DFT results

Formula  Symmetry  System  Method  Remark  Result  experimental value
orthorhombic C1 Ge1 Si6  #38  -  DFT (PBEsol)  -  DOS near E_F (about ±0.4 eV) 0.145 states/eV per atom  -
monoclinic Ca1 Cu12  #12  neutral Cu vacancy (site 2 of 3), 26-site supercell, μ_Ca at the Ca-rich limit  PET-MAD-S 1.6 (machine-learned potential)  -  energy of formation 0.91 eV  -
TiNi4Al5  P4/mmm  (101) surface, 11.2 Å film  DFT (r2SCAN)  -  electron work function 4.36 eV  -
P3 Tc2  -  slab cut parallel to the (100) plane, with a thickness of about 10 Å  HSE12  -  theoretical electronic band gap 0.00 eV  -
La3Pt2NiIn3  P31m  neutral In interstitial, 27-atom cell  DFT (r2SCAN)  doubtful: the average over energy may be far from the value at the Fermi level itself, and can even change the other way  DOS near E_F (about ±0.4 eV) 0.545 states/eV per atom  -
(110)-oriented cubic Fe1 Rh1 Ta1 Zn1 surface  #216  film thickness 10.6 Å  DFT (PBEsol)  -  surface formation energy 2.56 J/m^2  -
(11-20)-oriented rhombohedral F6 Ge1 Sr1 surface  #166  film thickness 3.6 Å  DFT (PBEsol)  -  valence band maximum below the vacuum level 9.09 eV  -
(100)-oriented orthorhombic Ag2 Se1 surface  #62  film thickness 10.5 Å  hybrid DFT (HSE06)  doubtful: the cells may differ in a second way, such as a distortion that only some of them made, so their differences needn't come from the stated change  theoretical electronic band gap 1.20 eV  bulk Ag2 Se1 (β, orthorhombic, P212121): band gap 0.15 eV (bulk)
orthorhombic Al2 Cu2 Pt3 Ru1  #69  -  BEEF-vdW  -  cell volume per atom 14.0 A^3/atom  -
W6Mo  Fmmm  Ta substituting for Mo, 25% Ta  vdW-DF3-opt2  -  DOS near E_F (about ±0.4 eV) 0.480 states/eV per atom  -
(11-20)-oriented trigonal Cs1 I1 O6 Ti1 surface  #149  film thickness 7.8 Å  r2SCAN+D3(BJ)  -  surface formation energy 0.71 J/m^2  -
rhombohedral C2 Cr1 O6 Tl1  #148  neutral Cr self-interstitial, 30-atom supercell, elemental reference states  vdW-DF-C09  doubtful: it includes the strain energy of another functional's geometry  energy of formation 3.32 eV  -
Si5Ge3O16  P1  -  SevenNet-l3i5+D3(BJ) (machine-learned potential)  -  ΔE_mix vs. C2/c SiO2 and C2/c GeO2 8.427 meV atom⁻¹  -
(0001)-oriented hexagonal Co3 Ni3 Pt1 surface  #176  film thickness 8.2 Å  HSEsol  -  DOS near E_F (about ±0.2 eV) 0.266 states/eV per atom; DOS spin polarization near E_F -7.29 %; largest single-site spin moment (m_max) 2.313 μB  -
hexagonal Cu1 Nb6 P2  #189  -  LDA (VWN)  -  DOS near E_F (about ±0.4 eV) 0.758 states/eV per atom  -
(010)-oriented monoclinic Ba1 Nb2 O6 surface  #12  film thickness 7.8 Å  DFT (r2SCAN)  -  electron affinity (EA) 2.32 eV  -
Hg2TeS  P1  -  DFT (r2SCAN)  doubtful: it includes the strain energy of another functional's geometry  ΔE_mix vs. P3221 HgTe and P3221 HgS 31.37 meV atom⁻¹  -
(100)-oriented orthorhombic Al2 B2 Mn3 surface  #65  film thickness 4.3 Å  DFT (PBEsol)  -  electron work function 4.26 eV  -
tetragonal Ag1 Ge2 Hf1  #129  -  DFT (r2SCAN)  -  DOS near E_F (about ±0.4 eV) 0.366 states/eV per atom  -
TaCrAlC  P63mc  -  DFT (r2SCAN)  doubtful: the cells may be in different spin or electronic states, so their differences needn't come from the stated change  DOS near E_F (about ±0.2 eV) 0.496 states/eV per atom  -
tetragonal Ag2 Au2 Bi1 Sn1  #107  -  DFT (r2SCAN)  -  DOS near E_F (about ±0.4 eV) 0.322 states/eV per atom  -
HfGa2-type TiAl2  -  Zn dopant on a Ti site, 1/8 substitution  DFT (LDA)  doubtful: it includes the strain energy of another functional's geometry  substitution energy E_sub 1.76 eV  -
trigonal F2 Mn1 O6 S2  #147  2D form, 2L  HISS  -  reciprocal of the direction-averaged inverse hole effective mass 2.597 m_0; largest single-site spin moment (m_max) 4.498 μB  -
tetragonal ordered Sn0.4Ge0.6  #80  neutral Sn-on-Ge antisite (next to 3 Ge and 1 Sn), 30-site supercell, μ_Sn at the Sn-rich limit  DFT (r2SCAN)  -  energy of formation 0.12 eV  -